At the r²SCAN on HSE06 geometries level, Tc on Si's site in α-quartz SiO2 [P3221] (charge +2, spin 1/2, about C2 symmetry, nucleus: O with 2 Si at 1.58 to 1.62 Å, 3.91 Å from the atom with the most spin, mean of 2 alike) (remark: in a test radical the isotropic part was over 25% off the all-electron value) shows a ¹⁷O Fermi contact term of -0.56 MHz and a ¹⁷O anisotropic hfi parameter (A∥ − a)/2 of -0.54 MHz.